DFT results

Task: estimate the r2SCAN ΔSCF on r2SCAN+rVV10 geometries result for a Ge atom (in C10H28GeO2SbSi2; bonded to 2 O and Sb, and to O of the surface) of the adsorbed product of the step O-Ge(OEt)3* + Sb(SiMe3)3 → O-Ge(OEt)2(Sb(SiMe3)2)* + SiMe3(OEt) (earlier: Ge(OEt)4 binds at O-H and loses OEt as EtOH) on α-cristobalite SiO2(101) surface with 4.9 single silanol groups per nm² (coverage 0.61 per nm²) (remark: not checked against measurements; a 3p hole stands in for the 3d one; the product may have lower forms).
Answer: initial-state part of the Ge 3d5/2 shift (relative to Ge bonded to 4 O in gaseous Ge(OEt)4) 1.02 eV